DFT results

At the PBE+D3(BJ) level, a sheet of MoReS4 (Pmmn) (2 layers) shows an electronic density of states near the Fermi level (within about 0.2 eV) of 0.463 states/eV per atom.

According to DFT (LDA), the (010) surface plane of ZrP$_{2}$ (Pnma) (5.2 Å thin film) has an electronic density of states near the Fermi level (within about 0.2 eV) of 0.243 states/eV per atom.